Simulation summary

* orthorhombic ordered In0.25Al0.75Sb (space group #25), +1.6% uniaxial deformation along [100]: r2SCAN+D4 ε_s 12.6
* Cs2PbBr4 (space group C2/m), +2% biaxial strain in the (010) plane, other dimensions held: DFT-PBEsol ε_s 13.0